Fm-3m Al(100) on Fm-3m HfO2(110), fit 4 by r2SCAN+rVV10 => minimum interfacial distance 1.86 Å, dipole-induced potential shift at the interface 2.08 eV
FeAl3Si2(001) on a SrTiO3(100) substrate by r2SCAN+rVV10 => minimum interfacial distance 1.77 Å, dipole-induced potential shift at the interface 0.447 eV
Im-3m Na(111) on R-3 NiTiO3(0001) by r2SCAN+rVV10 => minimum interfacial distance 2.22 Å
Pbcn Mo2C(101) on Pnma MoO3(100) by r2SCAN+rVV10 => minimum interfacial distance 1.94 Å, dipole-induced potential shift at the interface -2.51 eV
Y4C5(010) on a cubic C(110) substrate, fit 3 by r2SCAN+rVV10 => minimum interfacial distance 1.48 Å
PdCu3(100) on a cubic CuI(100) substrate, fit 2 by r2SCAN+rVV10 => minimum interfacial distance 2.43 Å, dipole-induced potential shift at the interface -0.934 eV
Fm-3m Co2MnSi(110) on P4/nmm NdOCl(001) by r2SCAN+rVV10 => minimum interfacial distance 2.72 Å, dipole-induced potential shift at the interface 0.623 eV
Al(111) on a BAs(110) substrate by r2SCAN+rVV10 => minimum interfacial distance 2.24 Å, dipole-induced potential shift at the interface -0.939 eV
cubic HfO2(110) on a SiO2(100) [P4_12_12] substrate by r2SCAN+rVV10 => minimum interfacial distance 1.62 Å
Pt(110) on a MgAl2O4(110) substrate by r2SCAN+rVV10 => minimum interfacial distance 2.01 Å, dipole-induced potential shift at the interface 0.482 eV
Ti(10-10) on a MgSb2O6(101) substrate by r2SCAN+rVV10 => minimum interfacial distance 1.86 Å, dipole-induced potential shift at the interface -1.11 eV
TiGe2(010) on a CaSe(100) substrate, fit 2 by r2SCAN+rVV10 => minimum interfacial distance 2.79 Å, dipole-induced potential shift at the interface 1.47 eV